Simulation summary

Q: What does r2SCAN+rVV10 give for a surface Si atom (bonded to H and 2 Si, and to C of the adsorbate; 1.4 Å below the adsorbate-free surface's top heavy atom) beside reacted acetylacetone (enol) (inserted into a surface Si-Si bond) on Si(100)-(2×1) with every dimer capped by one OH and one H, the OH groups aligned on one side of the row (at a coverage of 0.85/nm²) (remark: other products may be lower)?
A: The bond length d(Si-H) is 1.50 Å, the internuclear distance of the silicon-silicon bond is 2.36 Å and the Si–C(ads) bond length is 1.95 Å.

Q: What does ωB97M-V//ωB97X-D3(BJ) give for the reaction ZnF(OH)(g) + e⁻ → ZnF⁺(g) + OH⁻(g) + e⁻ (remark: not checked against measurements)?
A: The 0 K thermochemical threshold energy is 11.79 eV.

Task: estimate the LC-ωPBE-D3(BJ)/SMD//B3LYP-D4 result for the H2O2-induced oxidation in water of the Si–Ge linkage in a SiH(GeH3)(SiH3)–GeH3 cluster representing SiGe (microsolvated by 3 additional H2O, c(etchant) = 1 mol/L, oxidation in multiple steps) (remark: this method missed its lab check; the change with temperature is unreliable; ωB97M-V's barriers for Ge and SiGe are far above those from measured etch rates).
Answer: log10 of the Eyring rate constant per bond (s⁻¹) at 80 °C and 1 M etchant -12.2

Task: estimate the r2SCAN+rVV10 result for wurtzite AlN with Y on 16.7% of the cation sites ((0001) film at -2% biaxial strain, one quasi-random Al40Y8N48 cell, single domain) (remark: not checked against measurements).
Answer: piezoelectric coefficient e33 1.37 C/m², piezoelectric coefficient e31 -0.82 C/m², piezoelectric coefficient e15 -0.57 C/m² and effective e31 of a clamped film -1.34 C/m²

Q: What does r2SCAN+rVV10 give for the band of the in-plane vibration of H bonded to three Mo (the higher in wavenumber of 2 such; one mode per cell) at the reacting site before the step Cl* + H* → HCl (earlier: HCl dissociates at a bond to H) on clean (110) surface of molybdenum (simulation cell of 1.1 nm²) (remark: such values missed their lab check in r2SCAN+rVV10)?
A: The wave number (harmonic) is 900 1/cm and the vibrational wavenumber in the harmonic approximation with hydrogen exchanged for deuterium is 637 1/cm.

Q: What does RPBE//rev-vdW-DF2 give for CHC adsorbed on the (111) facet of CoSi2 with Si as the terminating layer (remark: the same calculation in rev-vdW-DF2 missed its lab check)?
A: The E_f (vs. CH4(g), H2(g)) is 3.84 eV.

Q: What does harmonic transition-state theory on RPBE//rev-vdW-DF2 give for the reaction Al(C2H5)(EtCp)* → Al(C2H5)* + (EtCp)* on Al/Co-terminated CoAl(110) (remark: the saddle has no imaginary mode on a rigid slab)?
A: The log10 of the reverse rate coefficient in s⁻¹ per surface site at 300 °C, for unit coverages of the reacting species is 7.1.

Task: estimate the LAK on r2SCAN geometries result for hexagonal ZnO (P63mc) in which Sb substitutes for 2.08% of the Zn (dopant concentration 8.8×10²⁰ cm⁻³) (regular array of uncharged dopant atoms, r2SCAN-optimized cell of the undoped host, site point group 3m, spin-orbit effects omitted) (remark: the same calculation in HSE06 missed its lab check; another form is close in energy, and other methods may prefer it).
Answer: E_F − E_V 2.525 eV, increase in the optical absorption threshold energy 1.178 eV, optical m* for n-type carriers 0.484 m_e and bare free-carrier plasmon energy 1.59 eV

Q: What does rev-vdW-DF2 on r2SCAN+rVV10 geometries give for the reaction Ta-O + HF → Ta-F + H-O of one molecule with one Ta-O bond in amorphous Ta2O5 (at one 2.06 Å bond picked for a low transition state, with the attacked Ta bonded to 5 O, and the leaving O to 2 Ta at an angle of 139° to the bond) (remark: not checked against measurements; a learned potential made the glass; other bonds change too; the search is unsure in glasses with a metal)?
A: The ΔE(free molecule + empty glass → pre-reaction complex) is -0.28 eV.

Task: estimate the r2SCAN on r2SCAN+rVV10 geometries result for an N atom (in C6H18HfN3; bonded to 2 C and Hf, and to Ge of the surface) of the adsorbed product of the step Hf(NMe2)4 → Hf(NMe2)3* + NMe2* on clean Ge(100)-p(2×2) with buckled dimers (at a coverage of 0.78/nm²) (remark: the product may have lower forms).
Answer: ground-state q_Bader(N) -1.32 e, net Bader charge of the core-ionized nitrogen atom, core-hole charge included -1.23 e and core-hole-induced increase in the adsorbate's Bader electron count (overestimates CT) 0.35

Q: What does r2SCAN on HSE06 geometries give for the V_O–N_O complex in sapphire (Al2O3) (charge 0, spin 1/2, about C1 symmetry, nucleus: N with 4 Al at 1.83 to 1.88 Å, part of the defect, 4.12 Å from the atom with the most spin)?
A: The ¹⁴N quadrupole coupling constant e²qQ/h is 1.33 MHz and the net unpaired spin inside the atomic Voronoi polyhedron is 0.069 electrons.

Q: What does DFT (PBEsol) give for Nb migration by the vacancy mechanism in Nb (Im-3m) (path: a nearest-neighbour hop) (remark: an unconfirmed saddle; this method missed its lab check)?
A: The lowest principal value of the migration dipole tensor, P_saddle − ⟨P_ground⟩ with the ground state averaged over its orientations (positive when it dilates the lattice) is -5.9 eV, the middle principal value of the elastic dipole difference between the transition state and the orientational average of the ground state, positive for expansion is 2.8 eV and the largest principal value of the saddle-point elastic dipole tensor relative to the orientationally averaged ground-state dipole tensor (positive for lattice expansion) is 2.8 eV.